Calculated properties

We ran TASK on Cs2MnSe2 (Ibam) (remark: not the ground state) and found that its largest local magnetic moment (spin contribution) is 4.510 μ_B. When Al substituting for V in Sr3V2O8 (R-3m) (12.5% Al) is calculated with r2SCAN+D3(BJ)-ATM (remark: doubtful: the cell's symmetry or starting geometry may have kept it from a lower structure), the largest local magnetic moment (spin contribution) is 0.417 μ_B. We ran HSE on Cu5ZnO8 (F-43m) (remark: doubtful) and found that its largest local magnetic moment (spin contribution) is 0.997 μ_B. We ran SOGGA on SrNi2As2O8 (R-3) and found that its largest local magnetic moment (spin contribution) is 1.557 μ_B. When FeIrPt6(100) (I4/mmm) (3.9 Å film) is calculated with HSE (remark: doubtful: the result may have an error that comes from the set-up or the analysis), the largest local magnetic moment (spin contribution) is 3.728 μ_B. We ran optPBE-vdW on Cs6Na3Ir3OCl17 (P1) and found that its largest local magnetic moment (spin contribution) is 0.416 μ_B. We ran r²SCAN on a film with its surfaces parallel to the (110) planes of Cs2TlVF6 (about 13 Å thick, with Cl for the outermost F) and found that its largest local magnetic moment (spin contribution) is 1.632 μ_B. We ran optB86b-vdW on Hf2WIrO8 (Cmmm) (remark: doubtful) and found that its largest local magnetic moment (spin contribution) is 0.149 μ_B. When Vac(Y)^× (site 4 of 4) in Y4Sc3InN8 (R3m) (48-atom cell) is calculated with GGA-PBEsol, the largest local magnetic moment (spin contribution) is 0.155 μ_B. When BaSr2Fe2SnO9 (P-3m1) is calculated with rSCAN, the largest local magnetic moment (spin contribution) is 3.442 μ_B. When Rb2CoF6 (Fm-3m) is calculated with HSE (remark: doubtful: the run may have ended in a false, metastable or unconverged electronic or spin state), the largest local magnetic moment (spin contribution) is 1.003 μ_B. We ran GGA-PBEsol on CeMnFeGe2 (I-4m2) and found that its largest local magnetic moment (spin contribution) is 2.361 μ_B.